DFT results

Crystal & Symmetry & System & Method & Remark & Result \\
\hline
monoclinic HfO2 & P21/c & Lu on Hf's site next to Lu on Hf's site, charge -1, spin 1/2, about C1 symmetry, nucleus: O with 2 Hf at 2.00 to 2.12 Å and 1 Lu at 2.15 Å, 2.85 Å from the atom with the most spin & r2SCAN on HSE06 geometries & this charge is never the stable one; in a test radical the isotropic part was over 25% off the all-electron value & isotropic ¹⁷O hyperfine coupling a -11.2 MHz; axial ¹⁷O hyperfine coupling b (A∥ = a + 2b) -8.59 MHz \\
sapphire (aluminum oxide) & - & Y_{Al}-Y_{Al} associate, charge -1, spin 1/2, about C1 symmetry, nucleus: O with 3 Al at 1.79 to 1.97 Å and 1 Y at 2.11 Å, 3.25 Å from the atom with the most spin & hybrid DFT (HSE06) & - & isotropic ¹⁷O hyperfine coupling a -66.4 MHz; axial ¹⁷O hyperfine coupling b (A∥ = a + 2b) -7.85 MHz; net spin on the atom (in its Voronoi cell) 0.108 electrons; net s spin on the atom (in its PAW sphere) 0.007 electrons; net p spin on the atom (in its PAW sphere) 0.032 electrons \\